{"compound": "tetragonal GaAl₂N₃", "space_group": "#119", "method": "DFT-r2SCAN", "bulk modulus B [GPa]": 206}
{"compound": "cubic W₂Be₃Si", "space_group": "#212", "method": "DFT-r2SCAN", "bulk modulus B [GPa]": 238}
{"compound": "HfTi4N5", "space_group": "I4/m", "method": "DFT-r2SCAN", "bulk modulus B [GPa]": 285}
{"compound": "cubic Co₂CrGe", "space_group": "#225", "method": "DFT-r2SCAN", "bulk modulus B [GPa]": 222}
{"compound": "LiNiO2", "space_group": "C2/m", "method": "r²SCAN+U", "bulk modulus B [GPa]": 136}
{"compound": "orthorhombic LuY₄Co₄Al₃", "space_group": "#26", "method": "DFT-r2SCAN", "bulk modulus B [GPa]": 71}
{"compound": "Li3GeBO5", "space_group": "Pna21", "method": "DFT-r2SCAN", "bulk modulus B [GPa]": 103}
{"compound": "monoclinic Sc₃Mg₁₂Si", "space_group": "#11", "method": "DFT-r2SCAN", "bulk modulus B [GPa]": 44}
{"compound": "tetragonal Al₄C₂SeS", "space_group": "#82", "method": "DFT-r2SCAN", "bulk modulus B [GPa]": 115}
{"compound": "tetragonal Ba₁₂HfO₈(O₂)₆", "space_group": "#139", "method": "DFT-r2SCAN", "bulk modulus B [GPa]": 80}
{"compound": "RhOs3Te8", "space_group": "R-3", "method": "DFT-r2SCAN", "bulk modulus B [GPa]": 127}
{"compound": "Ni2CuSi", "space_group": "Fm-3m", "method": "DFT-r2SCAN", "bulk modulus B [GPa]": 218}
{"compound": "WIrSi", "space_group": "Pnma", "method": "DFT-r2SCAN", "bulk modulus B [GPa]": 293}
{"compound": "trigonal InZr₃S₆", "space_group": "#162", "method": "DFT-r2SCAN", "bulk modulus B [GPa]": 29}
{"compound": "monoclinic NaSc₇Ta₄WC₉F₆", "space_group": "#8", "method": "DFT-r2SCAN", "bulk modulus B [GPa]": 90}
{"compound": "monoclinic Ir₁₀Cu₂Au₁₆Be₁₂Cd₂Al₃", "space_group": "#8", "method": "DFT-r2SCAN", "bulk modulus B [GPa]": 173}